DFT results

* Nb2ZrSe6 (C2/m): r2SCAN+D3(BJ) mean distance from the Zr site to its 6 nearest neighbours 2.665 Å
* Zr4SSe6Te (Cm): r2SCAN+D3(BJ) mean distance from the Zr site to its 6 nearest neighbours 2.721 Å
* Zr3O5 (C2/c): r2SCAN meta-GGA mean distance from the Zr site to its 6 nearest neighbours 2.173 Å
* SnZrSSe3 (P21/m): HSE06+D3 mean distance from the Zr site to its 6 nearest neighbours 2.666 Å
* Sr2Zr3O8 (C2/m): HSE06 hybrid DFT mean distance from the Zr site to its 6 nearest neighbours 2.111 Å
* ZrTa2VS8 (P2/m): r2SCAN+D3(BJ) mean distance from the Zr site to its 6 nearest neighbours 2.537 Å
* NbZrPt2S8 (C2/m): r2SCAN+rVV10 mean distance from the Zr site to its 6 nearest neighbours 2.556 Å
* HfZrGe2O8 (C2/m): r2SCAN meta-GGA mean distance from the Zr site to its 6 nearest neighbours 2.082 Å
* ZrGe2SSe5 (Cm): HSE06+D3 mean distance from the Zr site to its 6 nearest neighbours 2.681 Å
* K2CaZrSe4 (P2/m): HSE06 hybrid DFT mean distance from the Zr site to its 6 nearest neighbours 2.736 Å
* Sn3ZrSSe7 (Cm): r2SCAN+rVV10 mean distance from the Zr site to its 6 nearest neighbours 2.673 Å
* Hf2ZrSe4Te2 (C2/m): r2SCAN+D3(BJ) mean distance from the Zr site to its 6 nearest neighbours 2.693 Å